DFT results

Compound, Symmetry, System, Method, Remark, Principal component of A(⁶⁷Zn) with the smallest absolute value [MHz], Middle ⁶⁷Zn A-tensor principal value (ordered by magnitude) [MHz], ⁶⁷Zn principal hyperfine coupling constant (largest in magnitude) [MHz]
cubic Y2O3, Ia-3, "Zn on Y's site, charge -2, spin 1/2, on the Y site with 6 O at a mean 2.28 Å, about C1 symmetry, nucleus: Zn with 3 O at 2.00 to 2.07 Å, part of the defect and with the most spin", HSE, this charge is never the stable one; the isotropic part lacks core polarization, 291, 295, 329
cassiterite (O₂Sn), -, "Nb_Sn–Zn_Sn pair, charge +1, spin 1, about C1 symmetry, nucleus: Zn with 4 O at 1.93 to 2.22 Å, part of the defect, 2.32 Å from the atom with the most spin", HSE, the isotropic part lacks core polarization, -6.16, -7.05, -7.42
wurtzite ZnO, P63mc, "Pd on Zn's site, charge +1, spin 3/2, about C3v symmetry, nucleus: Zn with 4 O at 1.96 to 2.01 Å, 3.29 Å from the atom with the most spin, mean of 3 alike", HSE, the isotropic part lacks core polarization, -1.19, -1.60, -2.11
bixbyite In₂O₃, Ia3̄, "Mg_In–Zn_In pair, charge -1, spin 1/2, on the In site with 6 O at a mean 2.18 Å and the In site with 6 O at a mean 2.19 Å, about C1 symmetry, nucleus: Zn with 5 O at 2.01 to 2.24 Å, part of the defect, 2.67 Å from the atom with the most spin", HSE, this charge is never the stable one; the isotropic part lacks core polarization, -14.7, -17.6, -18.3